Simulation summary

TASK on r2SCAN+rVV10 geometries gives a shorted capacitor of polar (Pca21) Hf0.5Zr0.5O2 (001) between W(110) electrodes (8 cation planes thick, ordered alloy, bcc W strained to fit the film, abrupt single-domain model, polarization counted from cubic fluorite, with 1/2 O removed for each outermost cation at its top interface, polarized away from the top interface) (remark: the same calculation in HSE06 missed its lab check) an E$_C$ − E$_F$ at the interface that the polarisation points away from of 1.94 eV, an electron injection barrier at the electrode to which the polarization points of 2.29 eV, a hole barrier Φ$_h$ at the interface with negative bound polarization charge of 3.42 eV and an E$_F$ − E$_V$ at the interface that the polarisation points towards of 3.07 eV.
binary-encounter-Bethe (BEB) theory on Hartree-Fock orbitals with an ωB97M-V threshold predicts that gaseous MoCl3(PMe3) (name: trichloro(trimethylphosphine)molybdenum) (remark: not checked against measurements; Hartree-Fock's electronic state may differ from DFT's; a ground state's spin is unsure) has a total electron ionization cross section at 8 eV of 0.0900 Å², a total electron ionization cross section at 10 eV of 0.324 Å², a total electron ionization cross section at 12 eV of 0.800 Å², a total electron ionization cross section at 15 eV of 3.49 Å², a total electron ionization cross section at 20 eV of 9.33 Å² and a total electron ionization cross section at 30 eV of 17.5 Å².
DD-r2SCAN gives a nearest-neighbor Al$_{Si}$–Vac$_{N}$ pair in β-trisilicon tetranitride (energetically preferred configuration in each charge state) (remark: not checked against measurements) a lowest principal elastic dipole moment at charge 0 (positive sign: defect expands the lattice) of -4.2 eV, a second-largest principal component of the elastic dipole tensor for charge state 0 (positive if the defect expands the lattice) of 0.0 eV and a largest eigenvalue of the defect force-dipole tensor at charge 0 (positive when the defect expands the lattice) of 3.8 eV.
binary-encounter-Bethe (BEB) theory on Hartree-Fock orbitals with an ωB97M-V threshold gives gaseous Ir(Me-amd)(CO)2 (name: dicarbonyl(N,N'-dimethylacetamidinato)iridium) (remark: not checked against measurements; Hartree-Fock's electronic state may differ from DFT's) a σ$_{max}$ (total electron-impact ionization) of 24.5 Å² and an E(σ$_{max}$) for electron-impact ionization of 82 eV.
r2SCAN-D4//PBE0-D3(BJ) predicts that the gas-phase reaction La(NiPr2)3 → LaH(NiPr2)2 + iPrN=CMe2 (remark: not checked against measurements) has a ΔrH(298 K) of 180.3 kJ/mol.
PBEsol ΔSCF on r2SCAN+rVV10 geometries predicts that a surface Ru atom (bonded to 9 Ru, and to I of the adsorbate; 1.2 Å below the adsorbate-free surface's top heavy atom) beside intact adsorbed EtI on (2×2)-O/Ru(0001) (0.25 ML, hcp hollow) (areal coverage of 0.99 per square nanometer) (remark: its lab check passed, but had no case like this) has a Ru 3d5/2 core-electron binding energy (CEBE) from E$_F$ on a scale anchored to one measured line of 279.64 eV and an E$_B$(Ru 3d5/2) − E$_B$(substrate Ru 3d5/2) of -0.35 eV.
PW6B95-D3(BJ)//ωB97X-D3(BJ) predicts that the reactant complex of the gas-phase reaction MoOF4 + SiH3NHSiH3 → MoO(N(SiH3)2)F3 + HF (singlet; second reactant: a molecular model of an imide bridge; surface modeled: silicon nitride) (remark: not checked against measurements) has an enthalpy minus the summed enthalpies of the isolated reactants, all at 298 K of -62.7 kJ/mol.
HSE06 on r2SCAN geometries predicts that an O vacancy holding one H (charge 0; as H on metal; the missing O was bonded to 1 Ga and 3 Zn; nearest metals Zn at 1.8 Å, Ga at 1.8 Å, Zn at 2.9 Å, Zn at 3.4 Å and Zn at 3.4 Å) in a-InGaZnO (In:Ga:Zn = 1:1:2) (remark: not checked against measurements; a learned potential made the glass; this form is never the stable one in HSE06) has a standard deviation of the complete electron paramagnetic resonance line shape from hyperfine coupling to indium, gallium and hydrogen nuclei of 39.8 mT, a root-mean-square width of the entire electron spin resonance spectrum arising from indium, gallium and hydrogen hyperfine interactions (neglecting the nucleus that broadens it most) of 6.1 mT and an unpaired-spin participation ratio relative to the cell size (about 160 atoms) of 0.041.
r2SCAN+rVV10 predicts that perovskite BaZrO3 ((001) film at +3% biaxial strain, space group Ima2) (remark: not checked against measurements; its symmetry isn't settled) has a strain energy relative to the unstrained cell of 136.5 meV per formula unit and a mean of the two in-plane principal stresses (tension taken as positive) of 9.4 GPa.
HSE06 + transition-state theory with r2SCAN prefactors predicts that two H trapped at one O vacancy in amorphous Ga–Zn–O with an Ga:Zn cation ratio of 1:5 (site mean) (remark: a learned potential made the glass; not checked against measurements) has a log10 hop frequency per second over the lowest barrier taking two H bonded to metals to H$_2$, charge 0, 100 °C of -10.7, a log10 hop frequency per second over the lowest barrier taking two H bonded to metals to H$_2$, charge 0, 250 °C of -3.7 and a log10 hop frequency per second over the lowest barrier taking two H bonded to metals to H$_2$, charge 0, 400 °C of 0.2.
HSE06 on r2SCAN geometries predicts that β-Ga2O3 (C2/m) with Cl on 5.56% of the O sites (3.2×10²¹ cm⁻³) (periodic array of neutral dopants, site beside 3 Ga (1 of them tetrahedral), at the undoped r2SCAN lattice, no spin-orbit coupling) (remark: not checked against measurements) has an rms electron–defect scattering matrix element of the dopant multiplied by supercell volume Ω, for q = 0.87 Å⁻¹ at 1.74 eV from the conduction band edge of 33 eV Å³.
r2SCAN+rVV10//rev-vdW-DF2 gives the reaction Ta(NH3)* → Ta* + NH3* on N-terminated ε-TaN(10-11) (remark: this method puts whole depositions too far uphill) a reaction energy with each species adsorbed separately of -0.01 eV.
optB88-vdW//rev-vdW-DF2 predicts that cyclo-CH$_2$CH$_2$CH$_2$CH$_2$CH adsorbed on Ir(211) (remark: the same calculation in rev-vdW-DF2 missed its lab check) has a formation energy ΔE$_f$ with respect to gaseous CH$_4$ and H$_2$ of 2.86 eV.
HSE predicts that the Vac$_{In}$ defect in ZB indium monophosphide (overall spin moment 1 μB when the defect charge is 0, 2 μB when it is -1, metastable arrangement when it is 0) (remark: the same atoms are lower as another defect; may be a broken-symmetry spin state; the spin is unsure) has a (0/-) level relative to the valence band maximum of 0.37 eV and a (0/-) level's depth below the conduction band minimum of 0.98 eV.
r²SCAN predicts that a stack of Al2O3 on In0.5Ga0.5As(110) (interface 1, the upper (110) face of In0.5Ga0.5As against Al2O3) (remark: one small model of the interface; the alloy is an ordered stand-in; the same calculation in HSE06 missed its lab check) has a VBO, In$_{0.5}$Ga$_{0.5}$As relative to a-Al$_2$O$_3$, E$_v$(In$_{0.5}$Ga$_{0.5}$As) − E$_v$(a-Al$_2$O$_3$) of 3.49 eV and a conduction-band discontinuity ΔE$_c$, amorphous Al$_2$O$_3$ minus In$_{0.5}$Ga$_{0.5}$As of 0.69 eV.
HISS gives interstitial C near the SiO$_2$/4H-SiC interfaces on both polar faces (4.5 Å into the amorphous SiO2 from interface 2, the C face, (000-1), of 4H-SiC against SiO2, bonded to 1 O + 1 Si at charge +2, bonded to 1 O + 2 Si at charge -2, Fermi level at the VBM of 4H-SiC, against graphite) (remark: one site in one model; includes a wider rearrangement of the stack; probably a metastable form; not converged with the cell's size; not checked against measurements) an E^f (q = +2) of 3.86 eV.
PBEsol ΔSCF on r2SCAN+rVV10 geometries gives a C atom (in C2H3O2; bonded to 3 H and C) of reacted acetic acid (split into C2H3O2 (on La) and H (on O)) on hexagonal La$_2$O$_3$ with a bare (0001) surface (areal coverage of 0.83 per square nanometer) (remark: its lab check passed, but had no case like this; other products may be lower; a little less sure, as it converged slowly) a C 1s core ionization energy (relative to the vacuum level of the surface with no adsorbate, calibrated using one experimental peak) of 290.07 eV.
r2SCAN+rVV10 predicts that the band of the scissor of GeH2 bonded to two Si (one mode per cell) at the reacting site before the step Cl* + H* → HCl(g) (with one atom from each of two neighbouring top atoms that aren't dimerised (SiH-Cl and GeH-H); each site atom also has an outer H) on otherwise H-covered Si(001)-2×1 (2.4 nm² cell) has a harmonic wavenumber of 844 cm-1 and a harmonic frequency of the deuterated isotopologue (D replacing H) of 601 cm-1.
LAK ΔSCF on r2SCAN geometries predicts that an In atom (with a share of the trapped electrons; neighbours O at 2.11, 2.14, 2.26 and 2.35 Å; H at 2.25 Å; nearest metal In at 2.90 Å; 1.99 Å from the defect) at an O vacancy holding one H (charge -1; as H on metal; the missing O was bonded to 4 In; nearest metals In at 1.8 Å, In at 2.0 Å, In at 2.6 Å, In at 2.8 Å and In at 3.4 Å) in a-InGaZnO (In:Ga:Zn = 4:1:1) (remark: not checked against measurements; a learned potential made the glass; it may ionize in a larger cell; metals trap two of the electrons, and in HSE06 such forms are almost never as stable as charge +1; without the cell's charged background, about 0.2 eV higher per unit of positive charge) has an In 3d chemical shift in binding energy, referenced to the average of all In sites in the defect-free film of -0.44 eV.
ωB97M-V//ωB97X-D3(BJ) predicts that the gas-phase dissociation RuH(CO)4 → Ru(CO)4 + H (remark: not checked against measurements) has a dissociation energy at 0 K of 2.43 eV.
LDA predicts that ZnO in the NaCl (B1) structure with 4.17% indium on the metal sites and compensating metal vacancies on 2.08% of them (no applied stress, one SQS realization with cell contents Zn$_{45}$In$_2$O$_{48}$) (remark: not checked against measurements) has a cell length a of 4.228 Å.
PBE0-D3(BJ)//ωB97X-D3(BJ) gives the gas-phase ion-pair formation e⁻ + ZnMe(NSi2H6) → ZnMe⁺ + NSi2H6⁻ + e⁻ (remark: not checked against measurements) a minimum energy thermochemically required for the reaction at 0 K of 8.38 eV.
transition-state theory on rev-vdW-DF2//r2SCAN+rVV10 predicts that H2 adsorbed on a full inhibitor layer of ethanol (bound by EtOH → C2H5O* + ½ H2; 4.7 per nm²) on clean (111) facet of Cu (supercell area 1.48 nm², p$_{gas}$ = 10 Pa) (remark: r2SCAN+rVV10 missed its lab check on layers' densities and losses) has a log10 of the equilibrium fractional coverage by the intact molecule at 250 °C, ignoring reactions of -7.2.
detailed balance with unit sticking on r2SCAN+rVV10//rev-vdW-DF2 gives BF$_3$ on the (211) surface of rhodium (remark: the same calculation in rev-vdW-DF2 missed its lab check on binding energies; the slab's lower magnetic state isn't used) a desorption rate constant at 200 °C, log10(k/s⁻¹) of 10.8, a desorption rate constant at 300 °C, log10(k/s⁻¹) of 11.4 and a desorption rate constant at 400 °C, log10(k/s⁻¹) of 11.7.
r2SCAN+rVV10//rev-vdW-DF2 predicts that arsenopyrite-type RhP2 (P21/c) (remark: not checked against measurements) has a free energy of formation from the elements (solid Rh + black phosphorus) at 200 °C, harmonic approximation of -0.717 eV per atom, a free energy of formation from the elements (solid Rh + black phosphorus) at 300 °C, harmonic approximation of -0.711 eV per atom and a free energy of formation from the elements (solid Rh + black phosphorus) at 400 °C, harmonic approximation of -0.704 eV per atom.
HSE gives the Zr$_{Ga}$ defect in InGaZnO$_4$ (indium gallium zinc oxide) (P2/m) (ordered cation sublattice, most stable configuration taken separately for each charge state) (remark: not checked against measurements) an E$_f$(strained) − E$_f$(unstrained) for q = +1 at E$_F$ = E$_{VBM}$, hydrostatic ΔV/V$_0$ = -1.5% of 193 meV, an E$_f$(strained) − E$_f$(unstrained) for q = +1 at E$_F$ = E$_{VBM}$, hydrostatic ΔV/V$_0$ = +1.5% of -188 meV, an E$_{form}$(ε$_{biax}$ = -2%) − E$_{form}$(ε$_{biax}$ = 0), (001) plane, q = +1, E$_F$ = E$_V$ of -72 meV, an E$_{form}$(ε$_{biax}$ = +2%) − E$_{form}$(ε$_{biax}$ = 0), (001) plane, q = +1, E$_F$ = E$_V$ of 104 meV, a change in defect formation energy at -1% strain under uniaxial stress along [100], charge state +1, Fermi level at the VBM of -17 meV and a change in defect formation energy at +1% strain under uniaxial stress along [100], charge state +1, Fermi level at the VBM of 16 meV.
r2SCAN+rVV10 on rescaled rev-vdW-DF2 geometries gives In in place of one Mo atom 3.0 Å below the Mo(100) surface (remark: the same calculation in rev-vdW-DF2 missed its lab check on pure metals) an E$_{form}$(In_Mo) with respect to InH$_3$(g) − 3/2 H$_2$(g) and solid Mo of -1.21 eV and an impurity segregation energy, E(this site) − E(same site type 4.6 Å deep) of -0.42 eV.
rev-vdW-DF2//r2SCAN+rVV10 gives the reaction [C4H7O]* + HfCl4 → Cl* + [C4H7O]HfCl3* at a full inhibitor layer of butanal (bound by butanal → C4H7O* + ½ H2; 6.1 per nm²), less one molecule per cell, on clean (0001) facet of Co (1.47 nm² periodic slab model) (remark: not checked against measurements; the reference layer relaxed to a lower form; the top may be a constrained point on the way into the layer) a transition-state energy referenced to the reactants at infinite separation of 0.66 eV.
r2SCAN+rVV10 gives a single tungsten adatom on two pseudomorphic layers of Ta on W(110) (remark: the added element's arrangement is assumed) a nearest Ta neighbor distance in the transition-state geometry of the most favorable hop of 2.45 Å, an adatom z coordinate at the saddle point of the easiest hop, with the clean surface's topmost atom at z = 0 of 1.87 Å, a Bader charge in the transition state (TS) of the easiest hop of -0.52 e and an absolute Hirshfeld spin moment of the adatom at the saddle point of the easiest hop of 0.60 Bohr magnetons.
ωB97M-V/C-PCM//B3LYP-D4 with no outer waters gives the aqueous complexation reaction [Co(H$_2$O)$_6$]³⁺ + C$_5$H$_7$O$_2$⁻ = [Co(C$_5$H$_7$O$_2$)(H$_2$O)$_4$]²⁺ + 2 H$_2$O (ligand, in any protonation state: acetylacetonate) (remark: the same calculation in ωB97M-V/SMD missed its lab check; a ligand is largely a radical, so the oxidation state is only formal) a log10 of the complex formation constant at 25 °C of 50.5.
r2SCAN+rVV10 gives Al adatom on free-standing phosphorene (remark: not checked against measurements) an E^f[D^0] with fcc Al as the Al reservoir of 1.62 eV.
r2SCAN with semicore states predicts that an In atom (bonded to 6 O at 2.14 to 2.21 Å) in In-Zn-O in the amorphous phase (In:Zn at. ratio 2:1) (quenched, defect-free, sample ID 1) (remark: such values missed their lab check, which had only other elements; a learned potential made the glass) has a ¹¹⁵In quadrupolar coupling constant C_Q of -84 MHz.